DFT results

Pb2SbF7 in Fmm2 by DFT (r2SCAN) -> magnetic moment 0.00 μB/atom
Pt2Te3S in P-3m1 by r2SCAN+rVV10 -> magnetic moment 0.00 μB/atom
O5PdRb2Te in #63 by DFT (r2SCAN) -> magnetic moment 0.00 μB/atom
Be4HfO7Pb in #186 by DFT (r2SCAN) -> magnetic moment 0.00 μB/atom
CoCsP2S2Zr3 in #11 by DFT (r2SCAN) -> magnetic moment 0.00 μB/atom
BeCo3Ge3Ni2 in #194 by DFT (r2SCAN) -> magnetic moment 0.28 μB/atom
CuNi2Sn3Zr3 in #44 by r2SCAN+rVV10 -> magnetic moment 0.00 μB/atom
AlN4VZn2 in #7 by DFT (r2SCAN) -> magnetic moment 0.00 μB/atom
Cu5Al25TeS39 in P1 by r2SCAN+rVV10 -> magnetic moment 0.00 μB/atom
CuN8Sc2Ti8 in #5 by DFT (r2SCAN) -> magnetic moment 0.00 μB/atom
Ca23HgSb8(BO3)8 in P3m1 by r2SCANh -> magnetic moment 0.00 μB/atom
Cu3Te4Ti in #111 by r2SCAN+rVV10 -> magnetic moment 0.00 μB/atom
Ge2Si13 in #11 by hybrid DFT (HSE06) -> magnetic moment 0.00 μB/atom
LiBe2BO4 in I-4 by DFT (r2SCAN) -> magnetic moment 0.00 μB/atom
In2(NH2)S2F in C2/m by HSE06+D3 -> magnetic moment 0.00 μB/atom
B7BaIr4KN7Pt2Te12Tl in #143 by r2SCAN+rVV10 -> magnetic moment 0.00 μB/atom
Be8Hg30MgSe40Tc in #1 by r2SCAN+rVV10 (remark: the magnetic order is undecided) -> magnetic moment 0.00 μB/atom
BaCuGa in #62 by DFT (r2SCAN) -> magnetic moment 0.00 μB/atom
As2S3Sc4 in #164 by r2SCAN+rVV10 -> magnetic moment 0.00 μB/atom
CaMg7O8 in #225 by DFT (r2SCAN) -> magnetic moment 0.00 μB/atom
Ac3O4 in #164 by DFT-PBEsol -> magnetic moment 0.00 μB/atom
Mg2S3Zn in #9 by DFT (r2SCAN) -> magnetic moment 0.00 μB/atom
ZrAl2 in P6/mmm by DFT (r2SCAN) -> magnetic moment 0.00 μB/atom
H2Na2TeZn in #59 by r2SCAN+rVV10 -> magnetic moment 0.00 μB/atom
NiRe2O8 in P-3m1 by r2SCAN+U+rVV10 (remark: the magnetic order is undecided) -> magnetic moment 0.18 μB/atom
AlAs8Ga2In5 in #81 by hybrid DFT (HSE06) -> magnetic moment 0.00 μB/atom
C12CsN12O12Rb11 in #5 by r2SCANh -> magnetic moment 0.00 μB/atom
Ba3O12Ta4 in #123 by DFT (r2SCAN) -> magnetic moment 0.00 μB/atom
Sb2Sr10Te7 in #63 by r2SCAN+rVV10 -> magnetic moment 0.00 μB/atom
CaNi14FeO16 in Cmmm by r2SCAN+U -> magnetic moment 0.12 μB/atom
Ac3InN in #221 by DFT (r2SCAN) -> magnetic moment 0.00 μB/atom
As15Hf4Mg4Sc8Te in #99 by DFT (r2SCAN) -> magnetic moment 0.00 μB/atom